DFT results

Formula & System & Theory & Remark & Lowest formation energy of an interfacial Ru vacancy (against bulk Ru) [eV] & Lowest formation energy of an interfacial Ru interstitial (against bulk Ru) [eV] \\
\hline
coincidence interface of Ru(0001) with N-terminated WC-type TaN(0001) & coincidence-site match of 16:13 surface cells, θ = 13.9°, TaN strain 2.2%, 2.2% & r²SCAN & an idealized interface & 0.56 & 5.09 \\
coincidence interface of Ru(0001) with Ti-terminated TiN(111) & coincidence-site match of 16:13 surface cells, θ = 13.9°, TiN strain 0.3%, 0.3% & r²SCAN & an idealized interface & 1.70 & 4.43 \\